Calculated properties

## amorphous SiO2 after drying, with 1.4 free OH/nm² and exposed, strained Si centers, F atom (in F2Hf; bonded to Hf; one of 2 alike) of reacted HfF4 (split into F2Hf (on O) and 2 × F (on Si)), adsorption density 0.69 nm⁻²
HSE06 ΔSCF on r2SCAN+rVV10 geometries results
remark: its lab check passed, but had no case like this; one small patch, and a learned potential made the glass; the surface is metastable, as it has a lower form; other products may be lower
fluorine 1s ionisation energy referred to the adsorbate-free surface's vacuum level after calibration against a single measured line: 690.90 eV

## amorphous Al2O3 with 7.2 F per nm², surface F atom (bonded to Al, and to Ga of the adsorbate; 0.5 Å below the adsorbate-free surface's top heavy atom) beside reacted GaMe3 (split into C2H6Ga (on F) and CH3 (on Al)), coverage 0.90 per nm²
PBEsol ΔSCF on r2SCAN+rVV10 geometries results
remark: its lab check passed, but had no case like this; one small patch, and a learned potential made the glass; the surface is metastable, as it has a lower form; other products may be lower
fluorine 1s ionisation energy referred to the adsorbate-free surface's vacuum level after calibration against a single measured line: 692.84 eV

## bare monoclinic HfO2(-111), F atom (in C4F5; bonded to C, and to Hf of the surface) of reacted hexafluorobutadiene (split into C4F5 (on Hf and O) and F (on Hf)), coverage 0.76 per nm²
r2SCAN ΔSCF on r2SCAN+rVV10 geometries results
remark: its lab check passed, but had no case like this; other products may be lower
fluorine 1s ionisation energy referred to the adsorbate-free surface's vacuum level after calibration against a single measured line: 692.95 eV

## Mo(110)-(2×1) with 0.5 ML of O in threefold hollow sites, F atom (bonded to B, and to Mo of the surface) of intact adsorbed BF3, adsorption density 0.89 nm⁻²
r2SCAN ΔSCF on r2SCAN+rVV10 geometries results
remark: its lab check passed, but had no case like this
BE(F 1s) relative to the Fermi edge with single-line experimental calibration: 685.47 eV

## pristine rhodium (111) substrate, F atom (bonded to Ta, and to Rh of the surface; one of 2 alike) of intact adsorbed TaF5, adsorption density 1.01 nm⁻²
PBEsol ΔSCF on r2SCAN+rVV10 geometries results
remark: its lab check passed, but had no case like this
BE(F 1s) relative to the Fermi edge with single-line experimental calibration: 684.06 eV

## Ru(0001) surface with a 1/4 ML p(2×2) oxygen adlayer in hcp hollow sites, F atom (bonded to Si, and to Ru of the surface) of intact adsorbed SiMe3F, adsorption density 0.99 nm⁻²
RPBE ΔSCF on r2SCAN+rVV10 geometries results
remark: its lab check passed, but had no case like this
BE(F 1s) relative to the Fermi edge with single-line experimental calibration: 686.04 eV